DFT results

DFT-r2SCAN predicts that UBC (space group Cmcm) has a maximum local moment m_max of 1.00 Bohr magnetons, a saturation magnetization of 0.00 T and a magnitude of the spin polarisation P at the Fermi energy of 0.0 %. DFT-HSE06 gives KLiPo (space group P4/nmm) a computed smallest direct gap of 2.32 eV. r²SCAN+D4 gives GeAsS (space group C2/m) a V/N of 24 Å³ per atom. r²SCAN+rVV10, from the optical spectrum gives BiF₄ (space group I4/mmm) a Drude plasma frequency of 2.96 eV. a calculation of effective masses (r²SCAN on HSE06's structure, without spin-orbit coupling) gives LaIn3O6 (space group R3) a direction-averaged hole mass of 3.34 m0, a conduction-band density of states effective mass of 0.29 m0, an electron effective mass in the lightest direction of 0.29 m0, a m*e along the heaviest axis of 0.31 m0, a CB to CB+1 separation ΔE at the CBM k-point of 3.10 eV and a hole DOS mass of 12.31 m0. DFT-r2SCAN gives caesium arsenate (Cs₃AsO₄) (space group Cm) a total magnetic moment per atom of 0.0 μB/atom. the learned potential PET-MAD, at its own relaxed structure and not DFT's predicts that AlNbN₂ (space group P6₃/mmc) has an equilibrium volume predicted by a machine-learned interatomic potential of 9.43 Å³ per atom, a MLIP formation energy (MLIP-relaxed structures) of -1.402 eV/atom and a formation energy with respect to competing phases, with relaxations and energies from the same ML interatomic potential of 75 meV atom⁻¹. DFT-r2SCAN predicts that CaY₃Si₈ (space group P4̄m2) has a total magnetic moment per atom of 0.0 μB/atom. DFT-r2SCAN predicts that BaNb4O6 (space group P4/mmm) has an α_sol (flat surface) of 59 % and a luminous transmittance in daylight (200 nm film) of 0.0 %. DFT-PBEsol predicts that SrZn₂Sn₂ (space group I4/mmm) has a computed E_gap of 0.0 eV. DFT-r2SCAN predicts that YPtIn (space group P6̄2m) has a total magnetic moment per atom of 0.0 μB/atom. DFT-PBEsol gives NiAs-type titanium monosulphide an electrical resistivity of a square nanowire 8 nm wide at 300 K of 48.9 μΩ·cm.